DFT results

1. La5IrGa2 intermetallic (Pbam), (1 0 0) facet, 15.8 Å film: r2SCAN meta-GGA mean density of states in a window of roughly ±0.2 eV centred on EF 0.986 states/eV per atom
2. yttrium scandium arsenide Y4ScAs5 (I4/m), (0 0 1) facet, 8.5 Å film: DFT (PBEsol) mean density of states in a window of roughly ±0.2 eV centred on EF 0.109 states/eV per atom
3. La3Pd6Zn2Al intermetallic (P-3m1), (10-10) facet, 4.9 Å film: r2SCAN meta-GGA mean density of states in a window of roughly ±0.2 eV centred on EF 0.432 states/eV per atom
4. (0 0 1)-oriented Sc3Se2S surface (Immm), 5.7 Å film: r2SCAN meta-GGA mean density of states in a window of roughly ±0.2 eV centred on EF 0.518 states/eV per atom
5. Ti2Rh6B (Fm-3m), (111) surface, 13.5 Å film: BLYP mean density of states in a window of roughly ±0.2 eV centred on EF 0.833 states/eV per atom
6. NbNi2Te2Se (P21/m), 2D sheet, 1 layer: DFT-LDA mean density of states in a window of roughly ±0.2 eV centred on EF 0.497 states/eV per atom
7. vanadium tin oxide VSnO2 (R-3m): r2SCAN meta-GGA mean density of states in a window of roughly ±0.2 eV centred on EF 0.319 states/eV per atom, average electron speed at the Fermi level 4.628 10⁵ m/s, spin polarisation in the vicinity of the Fermi level 71.24 %, max. atomic spin moment ms 1.660 Bohr magnetons
8. barium germanide Ba3Ge4 (Immm), (0 1 0) facet, 12.4 Å film: r2SCAN meta-GGA mean density of states in a window of roughly ±0.2 eV centred on EF 0.446 states/eV per atom
9. MgLaSn intermetallic (I4/mmm), (1 0 0) facet, 9.1 Å film: DFT-LDA mean density of states in a window of roughly ±0.2 eV centred on EF 0.786 states/eV per atom
10. TiAuZn2 intermetallic, (110)-oriented film, about 9 Å thick, with Mg for the outermost Zn: DFT (PBEsol) mean density of states in a window of roughly ±0.2 eV centred on EF 0.596 states/eV per atom
11. Cu4As (I4/m): N12 mean density of states in a window of roughly ±0.2 eV centred on EF 0.282 states/eV per atom, GH 33.29 GPa, polycrystalline Young's modulus (Hill) 91.75 GPa, second-order elastic constant C11 169.9 GPa, second-order elastic constant C12 102.5 GPa, second-order elastic constant C13 105.7 GPa
12. yttrium scandium antimonide YScSb2 (Pmmn), (1 0 0) facet, 8.4 Å film: r²SCAN+rVV10 mean density of states in a window of roughly ±0.2 eV centred on EF 0.176 states/eV per atom
13. Ca2Pd3 intermetallic (P4/mbm), (1 0 0) facet, 10.5 Å film: DFT (PBEsol) mean density of states in a window of roughly ±0.2 eV centred on EF 0.370 states/eV per atom
14. Sr2Ag2Ge, (010) film, about 12 Å thick (on the ordered crystal's own axes): mBEEF mean density of states in a window of roughly ±0.2 eV centred on EF 0.407 states/eV per atom
15. (1 0 0)-oriented SrRh2SiAs surface (I4mm), 6.2 Å film: DFT (PBEsol) mean density of states in a window of roughly ±0.2 eV centred on EF 0.504 states/eV per atom
16. Mg2YNi intermetallic, (001)-oriented film, about 12 Å thick (on the ordered crystal's own axes), with Cd for the outermost Mg: HSE06 hybrid DFT mean density of states in a window of roughly ±0.2 eV centred on EF 0.404 states/eV per atom
17. Au2Al intermetallic, (001)-oriented film, about 11 Å thick, with Cu for the outermost Au: WC mean density of states in a window of roughly ±0.2 eV centred on EF 0.270 states/eV per atom
18. VRuCoGa (F-43m), (110) surface, 6.2 Å film: DFT-LDA mean density of states in a window of roughly ±0.2 eV centred on EF 0.876 states/eV per atom, max. atomic spin moment ms 0.005 Bohr magnetons
19. Mn2Al intermetallic (I4/mmm), (1 1 0) facet, 9.7 Å film: DFT (PBEsol) mean density of states in a window of roughly ±0.2 eV centred on EF 0.855 states/eV per atom
20. zirconium aluminum nitride Zr2AlN (R-3m), (11-20) facet, 6.4 Å film: DFT (PBEsol) mean density of states in a window of roughly ±0.2 eV centred on EF 0.628 states/eV per atom
21. MgRu2Al3 (P4/mmm), (110) surface, 8.7 Å film: DFT (PBEsol) mean density of states in a window of roughly ±0.2 eV centred on EF 0.545 states/eV per atom
22. YRh2Ga2 intermetallic (P4/nmm), (1 0 0) facet, 4.2 Å film: HSE06 hybrid DFT (remark: doubtful) mean density of states in a window of roughly ±0.2 eV centred on EF 0.528 states/eV per atom
23. SmCu2In intermetallic (Fm-3m): HSE06 hybrid DFT (remark: not the ground state) mean density of states in a window of roughly ±0.2 eV centred on EF 0.839 states/eV per atom, spin polarisation in the vicinity of the Fermi level 16.09 %
24. titanium vanadium nitride Ti3V2N4 (C2/m): vdW-DF3-opt1 mean density of states in a window of roughly ±0.2 eV centred on EF 0.300 states/eV per atom